Calculated properties

Compound & Case & Theory & Remark & Result \\
\hline
InGaZnO$_4$ (amorphous, quench rate = 270 K/ps) & In atom (bonded to 5 O at 2.02 to 2.31 Å), undefected host, quenched structure no. 7 & HSE06 on r2SCAN geometries & such values missed their lab check, which had only other elements; a learned potential made the glass & ¹¹⁵In quadrupolar coupling constant C_Q -290 MHz \\
hydroxylated (101) surface of α-cristobalite SiO$_2$, 4.9 OH nm⁻², all single silanols & reaction O-HfCl3* + H2O → O-HfCl2(OH)* + HCl (co-reactant's ligand exchange; following O-H* + HfCl4 → O-HfCl3* + HCl; the grafted Hf is bonded to one O and one OH of the surface), 1.63 nm² supercell & transition-state theory on rev-vdW-DF2//r2SCAN+rVV10 & r2SCAN+rVV10 missed its lab check on barriers; the products lie above the transition state & base-10 logarithm of the per-site rate (s⁻¹, per free site) of barrier crossing from the gas at 1 Torr and 200 °C 2.9; base-10 logarithm of the per-site rate (s⁻¹, per free site) of barrier crossing from the gas at 1 Torr and 300 °C 2.9; base-10 logarithm of the per-site rate (s⁻¹, per free site) of barrier crossing from the gas at 1 Torr and 400 °C 3.0; log10 of the rate coefficient in s⁻¹ for crossing the barrier out of the adsorbed state at 100 °C 2.3; log10 of the rate coefficient in s⁻¹ for crossing the barrier out of the adsorbed state at 200 °C 4.8; log10 of the rate coefficient in s⁻¹ for crossing the barrier out of the adsorbed state at 300 °C 6.4 \\